Computed values

At the PBE level, TaNbP2 (space group Imm2) (+2.25% uniaxial strain along [010]) shows a theoretical energy gap of 0.00 eV. According to PBEsol, orthorhombic Al2In2Ca (space group Imm2, no. 44) has a theoretical energy gap of 0.00 eV. According to PBEsol, trigonal ordered ZnS0.75Te0.25 (space group P3m1, no. 156) has a theoretical energy gap of 0.21 eV. According to PBE, cubic Sn2LaNaO6 (space group Fm-3m, no. 225) (at 12 GPa) has a theoretical energy gap of 2.24 eV.